First-principles data

Within PBE0, the La_{Hf}–Ta_{Hf} center in ordered Hf0.5Zr0.5O2 (#7) (modeled as an ordered alloy) (remark: the host may rearrange around La_Hf–Ta_Hf(+2); the host may rearrange around La_Hf(+1)) is found to have a pair binding energy for La_{Hf}^• + Ta_{Hf}^• -> (La_{Hf}–Ta_{Hf})^•• (positive = bound) of -0.04 eV. The Al_{Si}–Ge_{Si} center in β-silicon nitride was studied in PBE0 (remark: Al_Si–Ge_Si(-3) has rearranged away from the named sites; some electrons of Al_Si–Ge_Si(-3) may be the host's own), where its pair binding energy for Al_{Si}′ + Ge_{Si}′′ -> (Al_{Si}–Ge_{Si})′′′ (positive = bound) equals -0.68 eV. The Zr_{Si}–V_{Si} center in low quartz (silica) was studied in HSE (remark: Zr_Si–v_Si(-2) can rearrange into a lower defect; Zr_Si–v_Si(-2) may not be converged; Zr_Si–v_Si can rearrange into a lower defect; the host may rearrange around v_Si(-2)), where its pair binding energy for Zr_{Si}^× + V_{Si}′′ -> (Zr_{Si}–V_{Si})′′ (positive = bound) equals 2.54 eV. Within HSE, Al on Ga's site next to Ti on Ga's site in β-Ga2O3 (C2/m) is found to have a pair binding energy for Al_{Ga}^× + Ti_{Ga}^• -> (Al_{Ga}–Ti_{Ga})^• (positive = bound) of 0.01 eV and a pair binding energy for Al_{Ga}^× + Ti_{Ga}^× -> (Al_{Ga}–Ti_{Ga})^× (positive = bound) of 0.03 eV. Within r²SCAN, the Ca_{Al}–La_{Al} center in α-alumina is found to have a pair binding energy for Ca_{Al}^• + La_{Al}^• -> (Ca_{Al}–La_{Al})^•• (positive = bound) of 0.38 eV, a pair binding energy for Ca_{Al}^× + La_{Al}^× -> (Ca_{Al}–La_{Al})^× (positive = bound) of 0.78 eV and a pair binding energy for Ca_{Al}′ + La_{Al}^× -> (Ca_{Al}–La_{Al})′ (positive = bound) of 0.22 eV. Within HSE, the Na_{Ca}–V_{Ca} center in fluorite calcium fluoride (remark: Na_Ca–v_Ca(-3) may not be converged) is found to have a pair binding energy for Fermi level in the middle of the gap (positive = bound) of -1.02 eV and a pair binding energy for Fermi level at the conduction band minimum (positive = bound) of -1.02 eV. Within HSE, C on O's site next to Zr on Hf's site in monoclinic HfO2 (P21/c) (remark: C_O–Zr_Hf(+6) has rearranged away from the named sites; C_O–Zr_Hf(+6) may not be converged; the host may rearrange around C_O(+6); C_O(+6) may not be converged) is found to have a pair binding energy for C_{O}^•••••• + Zr_{Hf}^× -> (C_{O}–Zr_{Hf})^•••••• (positive = bound) of -0.01 eV. A vacancy of O next to interstitial H in cubic Y2O3 (Ia-3) was studied in PBE0 (remark: the atom fills the vacancy), where its pair binding energy for V_{O}^•• + H_{i}′ -> (V_{O}–H_{i})^• (positive = bound) equals 2.60 eV. The Mg_{Si}–V_{Si} center in 4H-silicon carbide was studied in r²SCAN (remark: Mg_Si–v_Si(-2) can rearrange into a lower defect; Mg_Si–v_Si can rearrange into a lower defect; v_Si can rearrange into a lower defect), where its pair binding energy for Mg_{Si}′′ + V_{Si}^× -> (Mg_{Si}–V_{Si})′′ (positive = bound) equals -0.19 eV. The C_{O}–Ti_{Zr} center in monoclinic zirconia (#14) was studied in HSE (remark: some electrons of C_O–Ti_Zr(-3) may be the host's own), where its pair binding energy for C_{O}′′ + Ti_{Zr}′ -> (C_{O}–Ti_{Zr})′′′ (positive = bound) equals -0.51 eV. The Sb_{Si}–Si_{i} center in diamond cubic silicon was studied in HSE (remark: Sb_Si–Si_i(+1) is lower with its parts further apart), where its pair binding energy for Sb_{Si}^• + Si_{i}^× -> (Sb_{Si}–Si_{i})^• (positive = bound) equals -0.02 eV. Within HSE, the B_{N}–N_{B} center in hexagonal boron nitride is found to have a pair binding energy for B_{N}^× + N_{B}^• -> (B_{N}–N_{B})^• (positive = bound) of 5.34 eV, a pair binding energy for B_{N}^× + N_{B}^× -> (B_{N}–N_{B})^× (positive = bound) of 6.88 eV and a pair binding energy for B_{N}′′ + N_{B}^× -> (B_{N}–N_{B})′′ (positive = bound) of 8.75 eV. The P_{Ge}–V_{Ge} center in alpha-quartz germanium dioxide was studied in HSE (remark: P_Ge–v_Ge(-3) may not be converged; P_Ge–v_Ge can rearrange into a lower defect; the host may rearrange around P_Ge(-1); v_Ge(-4) may not be converged; v_Ge can rearrange into a lower defect), where its pair binding energy for Fermi level at the conduction band minimum (positive = bound) equals 2.51 eV. The Sn_{Ga}–F_{i} center in InGaZnO4 (IGZO) (#10) (modeled as an ordered alloy) was studied in PBE0 (remark: F_i can rearrange into a lower defect), where its pair binding energy for Sn_{Ga}^• + F_{i}^× -> (Sn_{Ga}–F_{i})^• (positive = bound) equals 0.58 eV and its pair binding energy for Sn_{Ga}^• + F_{i}′ -> (Sn_{Ga}–F_{i})^× (positive = bound) equals 0.88 eV. Within HSE, P on Ge's site next to a vacancy of Ge in zinc-blende SiGe (F-43m) (an ordered alloy) (remark: P_Ge–v_Ge(0) can rearrange into a lower defect; P_Ge–v_Ge can rearrange into a lower defect; v_Ge(-1) can rearrange into a lower defect) is found to have a pair binding energy for P_{Ge}^• + V_{Ge}′ -> (P_{Ge}–V_{Ge})^× (positive = bound) of 0.53 eV. Within r²SCAN, the V_{Hf}–V_{O} center in zircon-type hafnium silicate is found to have a pair binding energy for V_{Hf}′′ + V_{O}^•• -> (V_{Hf}–V_{O})^× (positive = bound) of 2.94 eV. Within HSE, the V_{Sn}–H_{i} center in rutile tin dioxide (#136) (remark: v_Sn–H_i can rearrange into a lower defect; v_Sn can rearrange into a lower defect) is found to have a pair binding energy for V_{Sn}′′′ + H_{i}^• -> (V_{Sn}–H_{i})′′ (positive = bound) of 3.05 eV. Within HSE, the Ga_{As}–Sn_{Ga} center in zinc-blende gallium arsenide (remark: Ga_As–Sn_Ga(0) can rearrange into a lower defect) is found to have a pair binding energy for neutral pair from neutral constituents (positive = bound) of 1.71 eV. Within PBE0, the Al_{Sc}–Mg_{Sc} center in cubic scandium oxide (#206) (remark: the host may rearrange around Al_Sc–Mg_Sc(+1); the host may rearrange around Mg_Sc(+1)) is found to have a pair binding energy for Al_{Sc}^× + Mg_{Sc}^• -> (Al_{Sc}–Mg_{Sc})^• (positive = bound) of 0.27 eV. Se on S's site next to a vacancy of Mo in 2H-MoS2 (P63/mmc) was studied in r²SCAN, where its pair binding energy for Se_{S}^× + V_{Mo}^× -> (Se_{S}–V_{Mo})^× (positive = bound) equals 0.21 eV, its pair binding energy for Se_{S}^× + V_{Mo}′ -> (Se_{S}–V_{Mo})′ (positive = bound) equals 0.21 eV and its pair binding energy for Se_{S}^× + V_{Mo}′′ -> (Se_{S}–V_{Mo})′′ (positive = bound) equals 0.15 eV. Interstitial N next to interstitial N in wurtzite AlN (P63mc) was studied in r²SCAN, where its pair binding energy for N_{i}^• + N_{i}^• -> (N_{i}–N_{i})^•• (positive = bound) equals 1.67 eV, its pair binding energy for N_{i}^× + N_{i}^• -> (N_{i}–N_{i})^• (positive = bound) equals 1.80 eV, its pair binding energy for N_{i}^× + N_{i}^× -> (N_{i}–N_{i})^× (positive = bound) equals 1.62 eV, its pair binding energy for N_{i}′ + N_{i}^× -> (N_{i}–N_{i})′ (positive = bound) equals 0.89 eV and its pair binding energy for N_{i}′ + N_{i}′ -> (N_{i}–N_{i})′′ (positive = bound) equals 0.20 eV. Within HSE, the Cl_{O}–N_{O} center in wurtzite zinc oxide (#186) is found to have a pair binding energy for Fermi level in the middle of the gap (positive = bound) of 0.36 eV, a pair binding energy for Fermi level at the conduction band minimum (positive = bound) of 0.49 eV and a pair binding energy for neutral pair from neutral constituents (positive = bound) of 1.63 eV. Within HSE, the Sc_{Mg}–V_{O} center in rock-salt magnesium oxide is found to have a pair binding energy for Sc_{Mg}^• + V_{O}^•• -> (Sc_{Mg}–V_{O})^••• (positive = bound) of -1.28 eV, a pair binding energy for Sc_{Mg}^• + V_{O}^• -> (Sc_{Mg}–V_{O})^•• (positive = bound) of -0.63 eV, a pair binding energy for Sc_{Mg}^• + V_{O}^× -> (Sc_{Mg}–V_{O})^• (positive = bound) of -0.01 eV and a pair binding energy for Sc_{Mg}^× + V_{O}^× -> (Sc_{Mg}–V_{O})^× (positive = bound) of 0.54 eV. The Cl_{O}–V_{Cu} center in cuprite cuprous oxide was studied in HSE (remark: the host may rearrange around v_Cu(0)), where its pair binding energy for Fermi level at the valence band maximum (positive = bound) equals 1.67 eV and its pair binding energy for neutral pair from neutral constituents (positive = bound) equals 3.07 eV.